Ir₂Al₃ [P6₃/mmc, No. 194] (at 6 GPa) was studied in DFT-HSE06, where its N(E) within ~0.2 eV of EF equals 0.221 states/eV per atom.
Within DFT-PBEsol, Hf3Pd [Pm-3n] is found to have a N(E) within ~0.2 eV of EF of 1.160 states/eV per atom, a G_VRH of 37.39 GPa, an E_Hill of 103.0 GPa, a c11 of 233.8 GPa, a c12 of 92.40 GPa and a c44 of 23.70 GPa.
Nb₄HgAlC₂ [P6̄m2, No. 187] was studied in DFT-PBEsol, where its calculated Eg equals 0.00 eV.
ZrPt8 [I4/mmm] was studied in MACE-MPA-0 (machine-learned potential), where its cell volume per atom equals 16.1 Å³/atom.
Within DFT-PBEsol, TaNi₂Si₂ [I4/mmm, No. 139] is found to have a lowest zone-center optical phonon frequency (negative if imaginary) of 135.7 1/cm.
Within DFT-HSE06, stannite-type CuMn2InSe4 [I-42m] (-0.5% uniaxial strain along [110]) is found to have a calculated Eg of 1.90 eV.
U₂NiCdSn₂ [P6̄m2, No. 187] was studied in DFT-PBEsol, where its density ρ equals 11.93 g/cm3, its mean NN distance equals 2.733 Å, its cell length a equals 4.892 Å, its unit-cell parameter c equals 5.939 Å and its mean distance between the cadmium site and the 11 closest atoms equals 3.107 Å.
C₈O₄Te₂ [Pca2₁, No. 29] was studied in DFT (LDA), where its calculated smallest valence-to-conduction band gap at the same k-point equals 1.308 eV.
Within PET-MAD-S 1.6 (machine-learned potential), K2CdSiTe4 [Fmm2] is found to have an aggregate shear-wave velocity VS of 1.591 km s⁻¹ and a Debye temperature ΘD from the average sound velocity of 163.9 K.
Within DFT-r2SCAN, FeRuPtAu₅ [Pmm2, No. 25] is found to have a cell volume per atom of 16.3 Å³/atom.
CsBaHgBi [F4̄3m, No. 216] (on the lattice of RbBaHgBi) was studied in DFT-HSE06, where its calculated Eg equals 0.94 eV.
Bi3SbS2Te4 [R3m] (-1.2% biaxial strain in the (0001) plane) was studied in MACE-MPA-0+D3(BJ) (machine-learned potential), where its cell volume per atom equals 30.1 Å³/atom.
Within MACE-MPA-0 (machine-learned potential), CuGe₂As₃ [Cc, No. 9] (at 2 GPa) is found to have a cell volume per atom of 21.8 Å³/atom.
Within r2SCAN+D3(BJ), C₇H₅FO₂ [P2₁, No. 4] (remark: doubtful) is found to have a hole effective mass (harmonic mean over directions) of 3.505 mₑ.
CoNi₅ [P6̄2m, No. 189] was studied in DFT (LDA), where its N(E) within ~0.2 eV of EF equals 1.518 states/eV per atom, its spin polarization ratio near the Fermi energy equals -79.39 % and its maximum site-projected spin moment equals 1.662 Bohr magnetons.
Within DFT-PBEsol, NaCaIrH₆ [P4/nmm, No. 129] (+1.6% biaxial strain in the (001) plane) is found to have a calculated Eg of 3.29 eV.
Within DFT-r2SCAN, K₂NiCl₄ [I4/mmm, No. 139] is found to have a cell volume per atom of 25.7 Å³/atom.
Sr₂Ni₄Si₃ [I4̄m2, No. 119] was studied in DFT (LDA), where its magnetic moment per atom equals 0.05 μB/atom.
Mo₂CrRuN₄ [P3m1, No. 156] (P3m1 order with 4% unlike pairs) was studied in DFT-PBEsol, where its N(E) within ~0.4 eV of EF equals 0.602 states/eV per atom and its energy measured from that of the P3̄m1 ordering with an unlike-pair fraction of 18% equals 15.75 meV per atom.
VNi₆Si [P4/mmm, No. 123] (-1.6% uniaxial strain along [100]) was studied in DFT-r2SCAN, where its unit-cell parameter c equals 7.002 Å, its density ρ equals 8.432 g/cm3, its mean NN distance equals 2.452 Å, its shortest Si–neighbor distance in the first coordination shell equals 2.446 Å, its longest Si–X distance (X = first-shell neighbor) equals 2.478 Å and its average Poisson strain equals 0.613 %.
LaMn₃O₄ [Pm3̄n, No. 223] was studied in SevenNet-0 (machine-learned potential), where its cell volume per atom equals 13.7 Å³/atom.
Within DFT-HSE06, ZrFeOs₂B₂ [Cmmm, No. 65] (spins 120° spiral) is found to have a calculated Eg of 0.00 eV.
Within DFT-PBEsol, Ca₂TiBiO₆ [R3, No. 146] (on the lattice of Ca2SnBiO6) is found to have a N(E) within ~0.2 eV of EF of 0.399 states/eV per atom.
BaSrMgGa₂P₄ [Cm, No. 8] was studied in DFT-r2SCAN, where its E_f equals -0.86 eV per atom.